Simulation summary

FeRu₂Ir₆ (C2/m) | r²SCAN | plasma energy ħω_p 3.61 eV | Fermi velocity vF (rms) 2.79 ×10⁵ m/s | ρλ 11.7 ×10⁻¹⁶ Ω m² | ωp,min 3.18 eV | maximum plasma frequency 4.02 eV | best-axis ρλ 9.55 ×10⁻¹⁶ Ω m²
Zr2Pd9Zn (P4/mmm) | r²SCAN | plasma energy ħω_p 3.44 eV | Fermi velocity vF (rms) 4.06 ×10⁵ m/s | ρλ 19.9 ×10⁻¹⁶ Ω m² | ωp,min 2.07 eV | maximum plasma frequency 3.95 eV | best-axis ρλ 16.1 ×10⁻¹⁶ Ω m²
LuPdGa (Pnma) | r²SCAN | plasma energy ħω_p 4.39 eV | Fermi velocity vF (rms) 5.22 ×10⁵ m/s | ρλ 14.1 ×10⁻¹⁶ Ω m² | ωp,min 3.45 eV | maximum plasma frequency 4.95 eV | best-axis ρλ 11.3 ×10⁻¹⁶ Ω m²
TaCrB₃ (Cmcm) | r²SCAN | plasma energy ħω_p 2.82 eV | Fermi velocity vF (rms) 2.67 ×10⁵ m/s | ρλ 18.9 ×10⁻¹⁶ Ω m² | ωp,min 2.72 eV | maximum plasma frequency 2.97 eV | best-axis ρλ 17.3 ×10⁻¹⁶ Ω m²